Computed values

Within r2SCAN, an O atom (bonded to 1 In, 1 Ga and 1 Zn at 1.83 to 2.04 Å) in a-InGaZnO4 obtained at a quenching rate of 270 K ps⁻¹ (non-defective cell, melt-quench realization 3) (remark: such values missed their lab check; a learned potential made the glass) is found to have a ¹⁷O quadrupolar coupling constant C_Q of 6.01 MHz and an EFG asymmetry parameter η of 0.36.
Within rev-vdW-DF2, CH3C(CH2)CH3* dissociation to CH3C(CH2)CH2* + H* at the (111) surface of copper (remark: not checked against measurements) is found to have an energy change of the surface reaction, each species adsorbed on its own of 0.46 eV.
Within B2GP-PLYP-D3(BJ)//ωB97X-D3(BJ), the gas-phase dissociative ionization e⁻ + GaMe(OH)2 → Ga(OH)2 + CH3⁺ + 2 e⁻ (remark: not checked against measurements) is found to have a thermochemical threshold Eth(0 K) of 12.98 eV.
The reaction O-Zr(C5H5)(NMe2)2* + H2O + H2O → O-Zr(C5H5)(NMe2)(OH)* + HNMe2 + H2O (co-reactant's ligand exchange; following O-H* + ZrCp(NMe2)3 → O-Zr(C5H5)(NMe2)2* + HNMe2; the grafted Zr is bonded to one O of the surface) on silanol-terminated SiO2(101) in the α-cristobalite structure, αOH = 4.9 OH/nm² (single silanols only) (1.63 nm² surface cell) was studied in r²SCAN+rVV10 (remark: this method missed its lab check on barriers; a higher saddle may lie on the way), where its activation energy with respect to the adsorbed reactant equals 0.70 eV, its apparent barrier referenced to separated reactants equals -0.73 eV, its reverse activation barrier measured from the adsorbed final state equals 0.82 eV and its overall reaction barrier, maximum energy rise from any state to a subsequent state, including product desorption equals 1.08 eV.
Within r²SCAN+rVV10, the reaction Hf(NMe2)4 → C8H23HfN4* + H* (by C-H scission; Hf(NMe2)4 = tetrakis(dimethylamido)hafnium) at a full inhibitor layer of aniline (bound by aniline → C6H6N* + ½ H2; 4.3 per nm²) on pristine NiAl(110) (0.92 nm² supercell) (remark: not checked against measurements; the inhibitors move aside, over an unknown barrier) is found to have a reaction energy from the separated reactants to the adsorbed products of 0.40 eV.
The reaction MoO2Cl2 → MoO2Cl* + Cl* at a full inhibitor layer of aniline (bound by aniline → aniline*; 0.9 per nm²) on a-Al2O3 surface covered with fluorine at 7.2 atoms/nm² (A = 1.11 nm², P = 10 Pa) was studied in transition-state theory on ωB97M-V//r²SCAN+rVV10 (remark: not checked against measurements; from a constrained structure, not a true saddle; in the adsorbed product the ligand only bridges to the surface; one patch of a glass that a learned potential made; the constraint may raise the top; the slab has a lower form; with estimated vibrations), where its log10 of the rate constant of the reverse reaction in s⁻¹ at 400 °C equals 11.0.
the loss of one H atom from adsorbed CH3OH to the Co/Si-terminated CoSi(100) surface, leaving CH3O* and H* was studied in RPBE//rev-vdW-DF2 (remark: not checked against measurements), where its energy change of the surface reaction, each species adsorbed on its own equals -0.35 eV.
The initial uptake of MoCl5 after the inhibitor (dimethylamino)trimethylsilane (100 Pa; a full layer wherever it stays) on Ru(0001), with a full layer of H in fcc hollows versus amorphous SiO2 with 4.1 OH per nm² (precursor partial pressure 10 Pa) was studied in transition-state theory on r²SCAN+rVV10 (no better than guessing on published processes) (remark: this method missed its lab check on sticking probabilities; first steps on ideal surfaces, not a film's selectivity; one patch of a glass that a learned potential made; the limits are for a further step that takes 1 s or no time; the slab has a lower form; this approach missed its lab check on selectivity), where its lower limit of log10 of the uptake rate on H-covered Ru over that on SiO2 (250 °C) equals 9.4 and its upper limit of log10 of the uptake rate on H-covered Ru over that on SiO2 (250 °C) equals 14.0.
Within LAK on r²SCAN geometries, a Ga atom (bonded to 4 O at 1.86 to 1.90 Å) in amorphous InGaO_x (In/Ga = 1/1) (non-defective cell, melt-quench realization 2) (remark: such values missed their lab check; a learned potential made the glass) is found to have a ⁷¹Ga NMR quadrupolar coupling parameter C_Q of -10.1 MHz.
Within CCSD(T) with measured sublimation enthalpies and rev-vdW-DF2's formation energy of the solid, the reaction Ru(acac)2(CO)2(g) + 4 Al(CH3)2Cl(g) + H2(g) → RuAl2(s) + 2 Al(CH3)Cl2(g) + 2 CH3CCC(CH3)O(g) + 2 CO(g) + 6 CH3(g) + 2 H2O(g) (acac: acetylacetonate) is found to have a ΔHr at 298 K of 13.06 eV.
Within LC-ωPBE-D3(BJ)/SMD//B3LYP-D4, Ge-H bond scission by HF in GeH(GeH3)2-H (a Ge model cluster) in water (direct reaction in 1 M etchant without forming an adduct, 6 extra explicit solvent waters) (remark: this method missed its lab check; the change with temperature is unreliable; ωB97M-V's barriers for Ge and SiGe are far above those from measured etch rates) is found to have a common logarithm of the transition-state theory (TST) rate per bond per second in 1 molar etchant at 80 °C of -9.5.
H_i–V_O in hafnon (HfSiO4) (charge -2, spin 1/2, about C1 symmetry, nucleus: Hf with 1 H at 1.86 Å and 6 O at 2.20 to 2.64 Å, with the most spin) was studied in DD-PBE0 on HSE06 geometries, where its N↑ − N↓ in the atom's Voronoi cell equals 0.355 electrons.
a free-standing (01-11) film of 6 cation layers cut from hexagonal (P-3m1) La2O3 (5 H2O adsorbed per side per 55 Å², (2×1) surface unit cell, indices of the 3.9 × 3.9 × 6.1 Å bulk cell) was studied in r²SCAN+rVV10 (remark: not checked against measurements), where its mean bond distance from surface O to its 4 nearest-neighbor cations equals 2.40 Å, its average q_Bader of surface O bound to 4 cations equals -1.36 e, its mean bond distance from surface O to its 5 nearest-neighbor cations equals 2.60 Å, its average q_Bader of surface O bound to 5 cations equals -1.38 e, its mean d(M–OH) for surface OH bonded to 1 cation equals 2.60 Å and its average q_Bader of surface OH bound to 1 cation equals -0.74 e.
the NH3-assisted In-As hydrolysis step in aqueous etching of InAs (modeled by the In(OH)2(H2O)-AsH2 cluster) (3 further explicit waters, etchant at 1 mol/L, an alternative to the lowest path found, hydrolysis) was studied in ωB97M-V/SMD//B3LYP-D4 (remark: this method missed its lab check; the metal has fewer neighbors than in many solids, so may react far more easily than its film; the metal may hold too few waters; ωB97M-V's barriers on metals are below measured ones), where its ΔG‡(25 °C, largest rise from reactants or any earlier minimum) equals 118.1 kJ mol⁻¹.
The reaction [C2H5O]* + MoF6 → F* + [C2H5O]MoF5 at a full inhibitor layer of ethanol (bound by EtOH → C2H5O* + ½ H2; 6.7 per nm²) on bare TiN(100) (1.78 nm² cell) was studied in r²SCAN+rVV10 (remark: not checked against measurements; other bonds change too), where its reaction energy from the separated reactants to the adsorbed products equals -1.60 eV and its reaction energy from the separated reactants to the separated products equals -0.20 eV.
Within r2SCAN, In occupying a lattice site of Si with additional H near the interface between a film of SiO2 and its Si(001) substrate (3.6 Å from interface 1 on the Si side) (remark: one site in one model; not checked against measurements) is found to have an energy released on binding a free H atom, with the defect in charge state 0 both before and after of 2.35 eV, an E_bind (isolated H atom reference, EF = E_VBM(Si), > 0 if bound) of 2.35 eV, a dissociation energy to release a free H atom with the Fermi level at midgap of Si (positive if bound) of 2.10 eV and a H binding energy with respect to the isolated atom, Fermi energy at the conduction-band edge of Si (positive if binding is favourable) of 1.72 eV.
Within r²SCAN+rVV10, a freestanding HfO2 membrane with (112) faces and 8 cation layers, derived from the tetragonal P42/nmc polymorph (orientation given for a 3.6 × 3.6 × 5.2 Å bulk cell, each surface carrying 1 adsorbed HCl per 36 Å²) (remark: not checked against measurements; it may have no barrier to the lower form; only metastable) is found to have a surface excess stress parallel to the cell edge of length 5.04 Å (positive values indicate tension) of -1.84 N/m, a surface stress f⊥ (perpendicular to the 5.04 Å cell edge, positive for tension) of 2.30 N/m and a surface shear stress magnitude along the 5.04 Å cell vector of 0.64 N/m.
the reaction 2 MoOCl4(g) + 7 SiH2I2(g) → MoSi2(s) + MoO2Cl2(g) + 3/2 SiCl4(g) + 7/2 SiI4(g) + 7 H2(g) was studied in optB88-vdW//rev-vdW-DF2 (remark: this method missed its lab check, putting depositions too far uphill), where its ΔE_rxn (electronic) equals -4.82 eV, its free energy change of the reaction at 200 °C, 1 bar of each gas equals -6.33 eV, its free energy change of the reaction at 300 °C, 1 bar of each gas equals -6.60 eV and its free energy change of the reaction at 400 °C, 1 bar of each gas equals -6.88 eV.
Within r²SCAN ΔSCF on r²SCAN+rVV10 geometries, a C atom (in C4H12N2Si; bonded to 3 H and N; C-N 1.48 Å; one of 2 alike) of reacted SiH2(NMe2)2 (split into C4H12N2Si (on O and Ru) and 2 × H (on Ru)) on 0.25 ML O(hcp)/Ru(0001)-(2×2) (adsorbate coverage of 0.99 per nm²) (remark: not checked against measurements; other products may be lower) is found to have a core-level C 1s binding-energy shift (relative to C bonded to 3 H and N in gaseous SiH2(NMe2)2, after adding the adsorbate-free surface's work function) of -0.89 eV, an initial-state part of the C 1s shift (relative to C bonded to 3 H and N in gaseous SiH2(NMe2)2, after adding the adsorbate-free surface's work function) of 1.41 eV and a final-state (screening) part of the C 1s shift (relative to C bonded to 3 H and N in gaseous SiH2(NMe2)2, after adding the adsorbate-free surface's work function) of -2.30 eV.
the gas-phase dissociation YCl3(OMe2)⁺ → YCl2(OMe2) + Cl⁺ was studied in ωB97M-V//ωB97X-D3(BJ) (remark: not checked against measurements), where its D(0 K) equals 8.86 eV.
Within r²SCAN-D4//PBE0-D3(BJ), the gas-phase reaction SiF4(OMe2) → SiF4 + Me2O (remark: not checked against measurements; a ligand is only loosely held) is found to have a BDE_298 of 21.6 kJ mol⁻¹.
the aqueous-phase association [VO(OH)3] + H2O2 ⇌ [VO(O2)(OH)(H2O)2] (ligand, in any protonation state: peroxide) was studied in ωB97M-V/SMD//B3LYP-D4 with 12 explicit outer waters (remark: not checked against measurements, and ωB97M-V/SMD's mean absolute error on binding constants is 1.8 log units), where its log K at 25 °C equals 4.5 and its standard molar Gibbs energy of reaction at 25 °C equals -25.6 kJ mol⁻¹.
Within harmonic transition-state theory on rev-vdW-DF2, cyclo[CH(SiH2)CHCHCHCH]* → cyclo[CH(SiH)CHCHCHCH]* + H* on Co/Si-terminated CoSi2(110) (remark: this method missed its lab check on barriers; the saddle has no imaginary mode on a rigid slab) is found to have a base-10 logarithm of the forward reaction rate constant in s⁻¹ at 200 °C of 10.7, a base-10 logarithm of the forward reaction rate constant in s⁻¹ at 300 °C of 11.1, a base-10 logarithm of the forward reaction rate constant in s⁻¹ at 400 °C of 11.3 and a log10(k_rev/s⁻¹) at 300 °C, per site at unit coverages of 11.8.
The reaction Mo(MeCp)(CO)2(NO) → O* + C8H7MoNO2* (Mo(MeCp)(CO)2(NO) = dicarbonyl(methylcyclopentadienyl)(nitrosyl)molybdenum) at a full inhibitor layer of (dimethylamino)trimethylsilane (bound by SiMe3(NMe2) → SiC5H14N* + ½ H2; 2.0 per nm²) on clean Mo(110) (A = 1.54 nm², P = 10 Pa) was studied in transition-state theory on r²SCAN+rVV10 (remark: not checked against measurements; from a constrained structure, not a true saddle; the inhibitors move aside, over an unknown barrier; the rate leaves out the wait in a deeper state, so may be far too fast; the top may be a constrained point on the way into the layer; with estimated vibrations), where its log10 of the net turnover frequency in s⁻¹ at 150 °C, neglecting competing reactions equals -0.4, its log10 of the net turnover frequency in s⁻¹ at 250 °C, neglecting competing reactions equals -0.7 and its log10 of the net turnover frequency in s⁻¹ at 350 °C, neglecting competing reactions equals -0.9.
Within ωB97X-D3(BJ), gaseous SiHCl2I⁺ (doublet, cation of: dichloroiodosilane) is found to have a zero-point energy of 0.359 eV, a lowest normal-mode frequency (harmonic) of 57 cm-1 and a maximum harmonic vibrational wavenumber of 2369 cm-1.
cubic rocksalt (B1) AlN with calcium and tantalum substituting 33.3% and 16.7% of the cations, respectively (0 GPa, Al24Ca16Ta8N48 quasirandom supercell, single configuration) was studied in r²SCAN+rVV10, where its cell volume per cation equals 22.52 Å3.
As on Ir's site at the coherent twin boundary on (111) in Ir (Fm-3m) was studied in PBEsol on r²SCAN geometries (remark: not checked against measurements), where its segregation energy at the site closest to the fault plane (negative = bound) equals -0.167 eV.
Within RPBE, interfacial Si in the Mo(110)/Si3N4(0001) coincidence interface (beta polymorph of Si3N4) (Γ = 1/1.05 atoms/nm², 15:2 interface supercell, twisted by 19.5°, Si3N4 lattice strained 3.6% and 1.5%) (remark: the same calculation in r2SCAN missed its lab check; an idealized interface, with no sites tried inside the Si3N4; the fracture surfaces are metastable; includes a transfer of charge that parted faces wouldn't have) is found to have a Rice-Wang change in work of separation per solute atom, solute on the Si3N4 fracture surface (negative if embrittling) of 0.12 eV.
the surface reaction SiH2I2(ads) → SiH2I(ads) + I(ads) on Ni/Si-terminated NiSi(111) with 2.6 Si adatoms per nm² (surface cell area 1.16 nm²) was studied in r²SCAN+rVV10//rev-vdW-DF2 (remark: the same calculation in rev-vdW-DF2 missed its lab check on clean surfaces' barriers), where its activation barrier relative to the adsorbed reactant equals 0.49 eV, its Ea,rev (from separately adsorbed products) equals 1.53 eV and its TS energy vs. gas-phase reactant equals -0.12 eV.
Within scalar-relativistic r²SCAN, the neon–chromium neutral-atom pair in isolation (lowest-energy electronic state found) is found to have an energy gap between the two lowest electronic configurations found at 1.5 Å of 0.25 eV, an energy gap between the two lowest electronic configurations found at 1.6 Å of 0.09 eV, an energy gap between the two lowest electronic configurations found at 1.8 Å of 0.58 eV and an energy gap between the two lowest electronic configurations found at 2 Å of 0.90 eV.
Within r2SCAN, an O atom (bonded to 3 In and 1 Zn; 3.91 Å from the defect) at interstitial H (charge -1; as H on metal; nearest metals In at 1.8 Å, In at 2.6 Å, In at 2.7 Å, In at 3.0 Å and In at 3.1 Å) in amorphous InZnO_x (In/Zn = 5/1) (remark: not checked against measurements; a learned potential made the glass; usually not the lowest form at this charge; without the cell's charged background, about 0.2 eV higher per unit of positive charge; with the core hole its sign may differ) is found to have an initial-state O 1s core-level binding energy shift relative to the O average in the defect-free film of 0.13 eV and a defect-induced initial-state shift in the O 1s binding energy of the same atom of -0.08 eV.
an O vacancy near the interface of amorphous SiO2 on amorphous InGaZnO4 (0.1 Å into the amorphous SiO2 from interface 2, at a site bonded to 2 In + 1 Si, Fermi level at the VBM of amorphous InGaZnO4, against O2 molecules) was studied in HISS (remark: one site in one model; not checked against measurements), where its ΔHf (q = +1) equals 3.08 eV and its ΔHf (q = 0) equals 5.11 eV.